First-principles data

We ran r²SCAN+rVV10 on a freestanding (111)-oriented Hf0.5Zr0.5O2 thin film 5 cation layers thick, cut from the ferroelectric orthorhombic Pca2_1 phase (1×2 slab, polar along c, layer-by-layer Hf/Zr ordering, each 91 Å² cell carrying 3 added OH⁻ on its positive face and as many H⁺ on its negative face) (remark: not checked against measurements) and found that its average bond length of 2-fold coordinated O at the positive polar surface is 2.03 Å, its mean Bader charge of 2-coordinate oxygen at the positively polarised face is -1.28 e, its average bond length of 3-fold coordinated O at the positive polar surface is 2.18 Å, its mean Bader charge of 3-coordinate oxygen at the positively polarised face is -1.33 e, its average bond length of 4-fold coordinated O at the positive polar surface is 2.18 Å and its mean Bader charge of 4-coordinate oxygen at the positively polarised face is -1.34 e.